When a (010)-oriented slab of Rh2Ti (~12 Å thick, outermost Ti replaced by Mn) is calculated with PBEsol, the net magnetic moment μ is 0.6 μB/atom.
We ran r2SCAN+D3(BJ) on the (100) facet of NbRuO4 (#113) (4.8 Å thin film) and found that its surface formation energy is 1.7 J m⁻².
We ran PBEsol on a neutral Au-on-Zn antisite (10-fold site) in CaAu2Zn5 (Immm) (24-atom cell, from the pure elements) and found that its energy of formation is -0.2 eV.
When the neutral platinum vacancy in Al3CuNiPt (#156) (36-atom host supercell, chemical potentials taken from the elemental phases) is calculated with PET-MAD-S 1.6 (machine-learned potential), the energy of formation is 2.3 eV.